Simulation summary

Pt₃PdSc₂Si₄ (No. 115) | r2SCAN | Sc-site Vzz: 1.93 ×10²¹ V/m² | quadrupole asymmetry parameter for scandium: 0.10 | Sc quadrupolar coupling constant CQ (absolute value): 10.2 MHz | highest ν_NQR(Sc): 2.19 MHz | Pd-site Vzz: 2.48 ×10²¹ V/m² | quadrupole asymmetry parameter for palladium: 0.00